Computed values

Within r²SCAN, Ba₃SrCa₂Mo₂O₁₂ (P-4m2) is found to have a volume of 14.6 Å³ per atom. HgV₂(P₂O₇)₂ (P-1) was studied in r²SCAN+U, where its shear modulus equals 38.6 GPa, its Young's modulus equals 97.6 GPa, its Poisson ratio equals 0.26, its density equals 4.14 g/cm³, its hydrostatic bulk modulus equals 53.6 GPa and its universal anisotropy index equals 3.4. Within r²SCAN + spin-orbit coupling, C₁₂H₁₂CdCl₂N₂ (C2/c) is found to have a valence spin splitting of 0.00 meV, a valence spin splitting coefficient α of 0.00 eV Å, a conduction spin splitting of 0.00 meV and a conduction spin splitting coefficient α of 0.00 eV Å. Al₄Sb₃As (P-43m) was studied in r²SCAN, where its r2SCAN gap without the coupling equals 1.17 eV. Within HSE, Au₂InAlSe₄ (I-4) is found to have a computed least direct gap of 0.50 eV, a computed band gap with spin-orbit coupling of 0.43 eV and a computed least direct gap with spin-orbit coupling of 0.43 eV. Within HSE, α-PbO2-type ZnF₂ is found to have a computed band gap of 6.27 eV. As measured, ZnF2 (P42/mnm) has a band gap of 7.0 eV. Within r²SCAN+rVV10, C₁₃H₁₀O₃S₄ (P-1) is found to have an energy above hull of 300 meV/atom, a cohesive energy of 4.88 eV/atom and a density of 1.62 g/cm³. BaIrGa₃ (Imma) was studied in r²SCAN, where its computed band gap equals 0.00 eV. Mg₂Si₂AsP₃ (C2) was studied in r²SCAN, where its gap slope with pressure equals -42.1 meV/GPa, its computed gap slope with log volume equals 3.15 eV, its computed least direct gap slope with log volume equals 3.15 eV and its hydrostatic bulk modulus equals 74.7 GPa. Within r²SCAN, Cs₅Tl₉ (P-62m) is found to have a states at Fermi level with spin-orbit coupling of 0.47 per eV per atom. CrMn2 (P63/mmc) was studied in r²SCAN, where its field gradient Vzz (Cr) equals 0.75 ×10²¹ V/m², its field gradient's asymmetry (Cr) equals 0.84, its quadrupole coupling size (Cr) equals 2.72 MHz and its highest NQR line (Cr) equals 1.51 MHz. Within HSE, BiP₂O₇ (P2₁) is found to have a computed band gap of 0.00 eV.